Computed values

With r2SCAN meta-GGA, we obtain for NaAgLi2H8N4 (space group C2, No. 5) (remark: doubtful: it includes the strain energy of another functional's geometry) an enthalpy of mixing ΔH_mix from the Fdd2 end members NaLiH4N2 and AgLiH4N2 of 1.575 meV atom⁻¹.